Simulation summary

[PBEsol on HSE06 geometries] zinc-blende GaP (F-43m), Ga on P's site, charge -1, spin 1/2, about Cs symmetry, nucleus: Ga with 4 P at 2.36 Å, 6.01 Å from the atom with the most spin, mean of 2 alike (remark: the isotropic part lacks core polarization): ⁶⁹Ga isotropic hyperfine coupling = 47.2 MHz, dipolar hyperfine coupling T(⁶⁹Ga) (A∥ = A_iso + 2T) = 5.53 MHz
[DD-PBE0 on HSE06 geometries] alpha-gallium nitride, Hg_Ga, charge +1, spin 1, about Cs symmetry, nucleus: Ga with 4 N at 1.93 to 1.95 Å, 3.91 Å from the atom with the most spin, mean of 2 alike (remark: the isotropic part lacks core polarization): ⁶⁹Ga isotropic hyperfine coupling = -17.1 MHz, dipolar hyperfine coupling T(⁶⁹Ga) (A∥ = A_iso + 2T) = 1.21 MHz
[PBEsol on HSE06 geometries] sapphire (alumina), Ga_Al–Hᵢ complex, charge 0, spin 1/2, about C3 symmetry, nucleus: Ga with 1 H at 1.86 Å and 6 O at 1.93 to 2.05 Å, part of the defect, 1.86 Å from the atom with the most spin (remark: this charge is never the stable one; the isotropic part lacks core polarization): ⁶⁹Ga isotropic hyperfine coupling = -45.5 MHz, dipolar hyperfine coupling T(⁶⁹Ga) (A∥ = A_iso + 2T) = 13.4 MHz
[PBEsol on HSE06 geometries] monoclinic gallium oxide, Cl_O–Li_Ga complex, charge +1, spin 1, on the Ga site with 4 O at a mean 1.84 Å and the O site with 3 Ga at a mean 1.91 Å, about Cs symmetry, nucleus: Ga with 4 O at 1.81 to 1.86 Å, 3.26 Å from the atom with the most spin (remark: the isotropic part lacks core polarization): ⁶⁹Ga isotropic hyperfine coupling = -26.1 MHz, dipolar hyperfine coupling T(⁶⁹Ga) (A∥ = A_iso + 2T) = 0.64 MHz
[r2SCAN on HSE06 geometries] bixbyite indium oxide (Ia-3, #206), Ga_In–Ga_In complex, charge +1, spin 1/2, on the In site with 6 O at a mean 2.18 Å and the In site with 6 O at a mean 2.19 Å, about C1 symmetry, nucleus: Ga with 5 O at 1.90 to 2.06 Å, part of the defect, 2.75 Å from the atom with the most spin (remark: the isotropic part lacks core polarization; in a test radical the isotropic part was over 25% off the all-electron value): ⁶⁹Ga isotropic hyperfine coupling = -34.1 MHz, dipolar hyperfine coupling T(⁶⁹Ga) (A∥ = A_iso + 2T) = -0.64 MHz
[r2SCAN on HSE06 geometries] zinc-blende GaAs (F-43m), Cr on Ga's site, charge -1, spin 2, about Cs symmetry, nucleus: Ga with 4 As at 2.41 to 2.46 Å, 4.07 Å from the atom with the most spin, mean of 2 alike (remark: the isotropic part lacks core polarization; in a test radical the isotropic part was over 25% off the all-electron value): ⁶⁹Ga isotropic hyperfine coupling = 32.3 MHz, dipolar hyperfine coupling T(⁶⁹Ga) (A∥ = A_iso + 2T) = 0.81 MHz
[DD-PBE0 on HSE06 geometries] wurtzite aluminum nitride, Ga_Al–V_Al complex, charge -2, spin 1/2, about Cs symmetry, nucleus: Ga with 4 N at 1.91 to 1.95 Å, part of the defect, 1.92 Å from the atom with the most spin (remark: the isotropic part lacks core polarization): ⁶⁹Ga isotropic hyperfine coupling = -91.1 MHz, dipolar hyperfine coupling T(⁶⁹Ga) (A∥ = A_iso + 2T) = 3.25 MHz